Sc3GaCdZnO8 (R3m)
functional: AM05
calculated direct gap E_g,dir: 2.729 eV